We ran r²SCAN+rVV10 on the reaction Si-O + H2 → Si-H + H-O of one molecule with one Si-O bond in vitreous MgSiO$_{3}$ (at one 1.62 Å bond picked for a low product, with the attacked Si bonded to 4 O, and the leaving O to 1 Si and 2 Mg at angles of 91° and 170° to the bond, before the molecule comes) (remark: a learned potential made the glass) and found that its Bader charge of the attacked Si is 3.21 e and its Bader charge of the leaving O is -1.64 e.
We ran PBE0-D3(BJ)/SMD//B3LYP-D4 on the aqueous cleavage of the Si-C bond of Si(OH)2-CH2 in the ring Si(OH)2CH2(SiH2CH2) (a cluster model of SiC or SiCO) by HF2⁻ (3 further explicit waters, etchant at 1 mol/L, associative path) (remark: this method missed its lab check; the change with temperature is unreliable) and found that its log10 of the Eyring rate per bond in s⁻¹ (80 °C, 1 mol/L of etchant) is -0.6.
We ran harmonic transition-state theory on rev-vdW-DF2 on the reaction Rh(MeCp)(chd)* + O* → Rh(chd)* + cyclo[C(CH3)(O)CHCHCHCH]* on Rh(100) (chd: 1,3-cyclohexadiene) (remark: this method missed its lab check on barriers; the path may rise further; only an estimate, as no saddle converged) and found that its log10 of the backward rate constant in s⁻¹ (300 °C, per site at unit coverages) is -8.6.
When the reaction O-H* + Ti(OiPr)4 → O-Ti(OiPr)3* + iPrOH (first ligand exchange) on wurtzite ZnO(0001) with a bridging hydroxyl coverage of 5.6 OH/nm² (1.08 nm² slab cell) is calculated with transition-state theory on rev-vdW-DF2//r²SCAN+rVV10 (remark: r2SCAN+rVV10 missed its lab check on barriers; crowded by its periodic images; the polar slab has an unscreened field; the products lie above the transition state), the log10 of the rate constant of crossing the barrier in s⁻¹ (from the adsorbed state, 100 °C) is 4.0, the log10 of the rate constant of crossing the barrier in s⁻¹ (from the adsorbed state, 200 °C) is 5.9, the log10 of the rate constant of crossing the barrier in s⁻¹ (from the adsorbed state, 300 °C) is 7.0 and the log10 of the rate constant of crossing the barrier in s⁻¹ (from the adsorbed state, 400 °C) is 7.9.
We ran r2SCAN meta-GGA on the V_Ti–F complex in pentatitanium trisilicide (space group P6$_{3}$/mcm) (lowest in energy of the symmetry-distinct Ti sites, F–Ti coordination number 5) and found that its shortest F-Ti distance is 2.20 Å, its distance of F from the nearest ideal Ti site (an occupied one) is 2.15 Å and its distance of F from the nearest vacated Ti site is 2.4 Å.
We ran r2SCAN meta-GGA on a Ga atom (bonded to 4 O; 3.49 Å from the defect) at an O vacancy (charge +2; the missing O was bonded to 1 In and 2 Ga; nearest metals Ga at 1.9 Å, Ga at 2.1 Å, In at 2.1 Å, In at 3.3 Å and Ga at 3.5 Å) in a-In–Ga–Zn–O with cation ratio In:Ga:Zn = 3:2:1 (remark: not checked against measurements; a learned potential made the glass; includes a lasting rearrangement of the glass; without the cell's charged background, about 0.2 eV higher per unit of positive charge; with the core hole its sign may differ) and found that its initial-state Ga 1s binding-energy shift (relative to its element's mean in the defect-free film) is 0.89 eV and its initial-state Ga 1s binding-energy shift (relative to the same atom without the defect) is 0.63 eV.
When polar orthorhombic HfO$_{2}$ with Sn substituting for 6.25% of the cations ((001) film, 0% biaxial strain, Hf$_{30}$Sn$_{2}$O$_{64}$ SQS cell, homogeneous polarization switching with polar and spacer layers interchanged) is calculated with r²SCAN+rVV10 (remark: not checked against measurements), the switching barrier is 82.6 meV per formula unit, the energy of the reversed state relative to the start, with the dopants left in place is 0.0 meV per formula unit and the spontaneous polarization (half the charge switched along c) is 52.5 μC/cm².
When a C atom (in C5HF6O2; bonded to 3 F and C; C-F 1.33 to 1.35 Å, C-C 1.54 Å) of reacted hexafluoroacetylacetone (enol) (split into C5HF6O2 (on Y) and H (on O)) on fluorinated bixbyite Y$_{2}$O$_{3}$(111) slab with 3.1 bridge-site F atoms per nm² of surface (adsorbate coverage of 0.52 per nm²) is calculated with r²SCAN on r²SCAN+rVV10 geometries (remark: other products may be lower), the Bader charge of C (ground state) is 1.85 e.
When a vacuum-separated Hf$_{0.5}$Zr$_{0.5}$O$_{2}$ ($\bar{1}$11) slab containing 6 cation layers and constructed from the monoclinic structure (space group P21/c) (Lu-doped on Hf sites, 2 Lu and 1 O vacancy per 44 Å² cell, Hf and Zr alternating by plane, bare, dopants in the second cation layer) is calculated with one-shot HSE06 on r²SCAN+rVV10 orbitals and geometries (remark: not checked against measurements; includes a move of the O vacancy to the surface), the solution energy (taking up bixbyite Lu2O3 and giving off monoclinic HfO2) is 0.181 eV per Lu.
When tetragonal (P42/nmc) ZrO2 with Pr on 12.5% of the cation sites and compensating vacancies on 3.12% of the O sites (stress-free, one quasi-random Zr28Pr4O62 cell) is calculated with r²SCAN+rVV10, the mean Bader charge of Pr is 2.23 e, the mean Bader charge of Zr is 2.69 e and the mean Bader charge of O is -1.36 e.
We ran r²SCAN+rVV10 on the reaction SiH4(g) → SiH3* + H* (dissociative adsorption; SiH3 goes to the As atom and H to the Ga atom) at two top atoms that face each other across a trough (bare Ga and bare As) on unpassivated clean GaAs(110) surface (1.35 nm² slab cell) (remark: this method missed its lab check on barriers) and found that its activation barrier (from the adsorbed state) is 0.55 eV, its transition-state energy (relative to the separated reactants) is 0.20 eV, its reverse barrier is 0.48 eV and its overall barrier (largest rise from any state to a later one) is 0.55 eV.
When an O atom (bonded to 2 In, 1 Ga and 1 Zn; 3.07 Å from the defect) at interstitial H (charge -1; as H on metal; nearest metals In at 1.8 Å, Zn at 1.9 Å, Ga at 2.3 Å, In at 2.6 Å and In at 3.5 Å) in a-In–Ga–Zn–O with cation ratio In:Ga:Zn = 2:3:1 is calculated with LAK on r²SCAN geometries (remark: such values missed their lab check; a learned potential made the glass; usually not the lowest form at this charge; includes a lasting rearrangement of the glass), the quadrupole coupling C_Q of ¹⁷O is 2.76 MHz.